First-principles data

Sc3SiTe2 [Immm]
functional: HSE06
remark: without LO-TO splitting
highest-frequency Γ mode without LO–TO splitting: 346 cm^-1